First-principles data

We ran PBEsol on HSE06 geometries on V_O in theta-alumina (charge -1, spin 1/2, on the O site with 3 Al at a mean 1.79 Å, about Cs symmetry, nucleus: O with 4 Al at 1.79 to 2.07 Å, 2.07 Å from the atom with the most spin, mean of 2 alike) and found that its isotropic ¹⁷O hyperfine coupling a is -55.2 MHz, its axial ¹⁷O hyperfine coupling b (A∥ = a + 2b) is -2.25 MHz, its quadrupole coupling eQVzz/h of ¹⁷O is -0.97 MHz and its net spin on the atom (in its Voronoi cell) is 0.027 electrons.
We ran rev-vdW-DF2 on an ordered monolayer of the thiol C11H24S (R-SH → RS* + ½ H2, R = undecyl) on Ru(0001) (clean surface) (4.54 molecules/nm², 2 per cell) (remark: this kind of calculation missed its lab check; such tilts were far too large) and found that its mean tilt of the tails from the surface normal is 40.5 degrees.
We ran transition-state theory on r2SCAN+rVV10 on the reaction AsH3 → AsH2* + H* (opening one of the surface's Si-Si bonds) on Cl-passivated Si(100)-2×1 with each dimer atom bonded to one Cl (surface cell area 1.18 nm², p = 10 Pa) (remark: this method missed its lab check on sticking probabilities; the product can fall back, so it assumes a further step that takes 1 s; with estimated vibrations) and found that its log10 of the net rate per site in s⁻¹, ignoring competing reactions (150 °C) is -21.5, its log10 of the net rate per site in s⁻¹, ignoring competing reactions (250 °C) is -17.3, its log10 of the net rate per site in s⁻¹, ignoring competing reactions (350 °C) is -15.6 and its log10 of the net rate per site in s⁻¹, ignoring competing reactions (450 °C) is -15.2.
We ran DD-RSH-CAM on a vanadium atom occupying a zinc lattice site in B4 zinc oxide (remark: this method missed its lab check on levels) and found that its zero phonon line (electron capture at charge +2) is 2.09 eV, its relaxation energy (electron capture at charge +2) is 1.27 eV, its mean phonon energy (electron capture at charge +2) is 86 meV, its lower bound on the Huang Rhys factor (electron capture at charge +2) is 14.6, its classical barrier to nonradiative capture (electron capture at charge +2) is 0.13 eV and its emission peak if radiative (electron capture at charge +2) is 0.82 eV.
We ran r2SCAN-D4//PBE0-D3(BJ) on the gas-phase reaction SiCl3(SH) → SiCl3 + SH (remark: not checked against measurements) and found that its bond dissociation enthalpy at 298 K is 354.8 kJ/mol.
When Ir on Mo's site in amorphous Mo2C (mean over sites) is calculated with RPBE on r2SCAN geometries (remark: not checked against measurements; a learned potential made the glass), the substitution energy (against bulk Ir and bulk Mo) is 0.20 eV.
We ran HSE06 hybrid DFT on N on O's site in amorphous InGaZnO4 (at an O site originally bonded to In at 2.06 Å, Zn at 2.16 Å, In at 2.21 Å, In at 2.24 Å, Fermi level at the conduction band minimum, against ½N2 and ½O2) (remark: a learned potential made the glass; not checked against measurements, and a related check on crystals missed; one site in one model) and found that its formation energy (charge +1) is 6.39 eV.
When the reaction Si-O + HF → Si-F + H-O of one molecule with one Si-O bond in OSG (SiCOH) with a Si-CH2-Si to Si-O-Si ratio of 1:3 (Si32C16O48H32 cell) (final state, one site selected for a low TS, site geometry: d(Si–O) = 1.62 Å, ∠Si–O–Si = 127°, neighbors: 3 O + 1 C (attacked Si), 2 Si (leaving O)) is calculated with r2SCAN+rVV10 (remark: the glass is a bond-switching model; the attacked bond doesn't fully break), the Bader charge of the attacked Si is 3.17 e, the Bader charge of the leaving O is -1.54 e, the Bader charge of the molecule's F is -0.87 e and the Bader charge of the transferred H is 0.68 e.
When the 36 Zn atoms in amorphous mixed oxide of indium, gallium and zinc in the atomic proportions 5:1:6 (defect-free quenched configuration #1) is calculated with r2SCAN meta-GGA (remark: not checked against measurements; a learned potential made the glass), the standard deviation over atoms of the initial-state Zn 1s shift is 0.28 eV, the lowest initial-state Zn 1s binding-energy shift (relative to their mean) is -0.52 eV and the highest initial-state Zn 1s binding-energy shift (relative to their mean) is 0.65 eV.
When antisite disorder in Cu3Al in Pmmn (long-range order parameter 0.00, where 1 is ordered and 0 random) is calculated with DFT (PBEsol), the density is 7.48 g/cm³ and the volume change from the perfect crystal with as many sites (uncertain by 0.5 points or more) is 1.4 %.
We ran optB88-vdW//rev-vdW-DF2 on Mo(NH)F2 adsorbed on the Mo/N-terminated (001) surface of β-Mo2N (remark: the same calculation in rev-vdW-DF2 missed its lab check) and found that its formation energy (against Mo(s), HF(g), NH3(g) and H2(g)) is -3.07 eV.
We ran r2SCAN on r2SCAN+rVV10 geometries on a Mo atom (bonded to O and 4 Cl, and to Al and Ru of the surface) of intact adsorbed MoOCl4 on RuAl(110) (clean surface) (adsorption density 1.00 nm⁻²) (remark: at best metastable, as a reacted form is lower) and found that its Bader charge of Mo (ground state) is 1.26 e, its Bader charge of Mo (with the core hole, counting its charge) is 0.89 e and its adsorbate's gain of Bader electrons with the core hole (which overstates the charge transfer) is 1.15.
When the NH adlayer on the Al-terminated NiAl(100) surface (slab area 1.0 × 10⁻¹⁴ cm² per cell) is calculated with optB88-vdW//rev-vdW-DF2 (remark: not checked against measurements; the surface itself rearranges; lies above a mixture of thinner and denser layers in rev-vdW-DF2; may be far too high, as forms that rebuild the surface were set aside), the mean formation energy per adsorbate (10.0 per nm², against NH3(g) and H2(g)) is -1.25 eV.
When an In atom (bonded to 6 O at 2.09 to 2.25 Å) in amorphous In-Ga-Zn oxide (In:Ga:Zn = 2:1:3) (defect-free, quenched sample 1) is calculated with LAK on r2SCAN geometries (remark: such values missed their lab check, which had only other elements; a learned potential made the glass), the quadrupole coupling C_Q of ¹¹⁵In is -143 MHz.
We ran PBEsol on HSE06 geometries on the model's 2 O atoms bonded to two Al in the amorphous Al2O3 in a stack of a-Al2O3/a-Si3N4 stack (remark: atoms' shifts narrowly missed their lab check; one small model of the interface) and found that its mean initial-state O 1s binding-energy shift (relative to the mean line inside the amorphous Al2O3) is -1.40 eV, its lowest initial-state O 1s binding-energy shift (relative to the mean line inside the amorphous Al2O3) is -1.43 eV and its highest initial-state O 1s binding-energy shift (relative to the mean line inside the amorphous Al2O3) is -1.37 eV.
We ran LAK on r2SCAN geometries on a Zn atom (bonded to 4 O; 2.44 Å from the defect) at interstitial H (charge -1; as a hydroxyl; nearest metals Ga at 2.4 Å, Zn at 2.4 Å, Ga at 2.6 Å, In at 2.8 Å and Zn at 2.9 Å) in amorphous mixed oxide of indium, gallium and zinc in the atomic proportions 2:2:1 (remark: such values missed their lab check; a learned potential made the glass; it may ionize in a larger cell; metals trap two of the electrons, and in HSE06 such forms are almost never as stable as charge +1) and found that its quadrupole coupling C_Q of ⁶⁷Zn is 18.6 MHz.
We ran r2SCAN + defect scattering theory on Al_Y in Al2Y in Fd-3m (remark: not checked against measurements) and found that its residual resistivity in the dilute limit is 29.7 μΩ cm per at.%.
We ran r2SCAN meta-GGA on Y,Nb-codoped polar orthorhombic ZrO2 (Pca2₁) with 6.25% Y and 6.25% Nb on the cation sites ((001) layer strained biaxially by 0%, random alloy modelled by a single Zr28Y2Nb2O64 SQS, no domain walls, long axis as 1 and polarization direction as 3, fluorite taken as the nonpolar reference) (remark: not checked against measurements) and found that its elastic constant C44 is 83 GPa, its elastic constant C55 is 78 GPa and its elastic constant C66 is 115 GPa.
We ran r2SCAN-D4/SMD//B3LYP-D4 on the aqueous oxidation of the Si-Si bond of SiH-Si under the dimer of a nine-atom cage cut from Si(100) and capped with H (a cluster model of silicon) by peracetic acid (3 further explicit waters, etchant at 1 mol/L, one-step oxidation) (remark: this method missed its lab check; the change with temperature is unreliable) and found that its log10 of the Eyring rate per bond in s⁻¹ (80 °C, 1 mol/L of etchant) is 0.6.
When a Ga atom (with a share of the trapped electrons; neighbours O at 1.83, 1.87 and 1.91 Å; nearest metal Ga at 2.64 Å; 1.58 Å from the defect) at an O vacancy (charge 0; the missing O was bonded to 1 In and 2 Ga; nearest metals Ga at 1.6 Å, Ga at 1.6 Å, In at 2.1 Å, Zn at 3.2 Å and In at 3.2 Å) in amorphous mixed oxide of indium, gallium and zinc in the atomic proportions 2:1:1 is calculated with LAK ΔSCF on r2SCAN geometries (remark: not checked against measurements; a learned potential made the glass), the core-level Ga 2p binding-energy shift (relative to its element's mean in the defect-free film) is -0.22 eV.
When an In atom (bonded to 5 O; 3.83 Å from the defect) at an O vacancy holding one H (charge +1; as H on metal; the missing O was bonded to 1 In and 2 Ga; nearest metals Ga at 1.8 Å, In at 1.9 Å, Ga at 2.2 Å, Ga at 3.6 Å and Ga at 3.7 Å) in amorphous mixed oxide of indium, gallium and zinc in the atomic proportions 1:2:1 is calculated with r2SCAN meta-GGA (remark: such values missed their lab check, which had only other elements; a learned potential made the glass; includes a lasting rearrangement of the glass), the quadrupole coupling C_Q of ¹¹⁵In is -179 MHz and the field-gradient asymmetry η is 0.54.
We ran r2SCAN meta-GGA on Ar trapped at a vacancy of Sc in Al3Sc in Pm-3m (Ar next to 12 Al, including the vacancy's formation, Ar taken from Ar gas, removed Sc referred to the pure element) (remark: not checked against measurements) and found that its solution energy (without zero-point energy) is 6.53 eV and its solution energy (with zero-point energy) is 6.57 eV.
We ran CCSD(T)//ωB97X-D3(BJ) on dissociative electron attachment to gas-phase OsOF3 yielding F⁻ and OsOF2 (remark: not checked against measurements; some of this molecule's thresholds have a large triples correction) and found that its thermochemical threshold energy at 0 K is 0.16 eV.
When near-surface B migration away from the bulk at stepped Mo(321) (1.8 B atoms/nm², from the lowest-energy site at a depth of 2.15–4.3 Å to the lowest-energy site within 2.15 Å below the surface) is calculated with BEEF-vdW + harmonic transition-state theory on rescaled rev-vdW-DF2 geometries and vibrations (remark: not checked against measurements), the log10 of the rate constant in s⁻¹ (200 °C) is 0.0, the log10 of the rate constant in s⁻¹ (300 °C) is 2.3 and the log10 of the rate constant in s⁻¹ (400 °C) is 3.9.